When a chalcopyrite MgGeAs₂(100)/chalcopyrite MgGeP₂(001) junction, coincidence cell 4 is calculated with r2SCAN+rVV10 with dielectric-dependent hybrid r2SCAN band edges (remark: not checked against measurements), the valence offset (film less substrate) is 0.31 eV and the conduction offset (film less substrate) is -0.27 eV.
We ran r2SCAN+rVV10 with HSE06 band edges on a cubic BP(110)/SnSe(100) (Pnma) junction and found that its valence offset (film less substrate) is -0.27 eV and its conduction offset (film less substrate) is 0.70 eV.